At the MS2 level, ordered AlP₀.₂As₀.₈(112̄0) surface [R3m] (8.0 Å film) shows an ionization potential of 5.7 eV.
At the r2SCAN level, a 2D sheet of 1T-HfSe₂ [P3̄m1] (5 layers) shows an ionization potential of 5.8 eV.